Calculated properties

compound	symmetry	system	theory	DOS within ~0.4 eV of EF [states/eV per atom]
La2Pd6B	No. 164	neutral native B interstitial, 27 atoms/cell	r2SCAN meta-GGA	0.281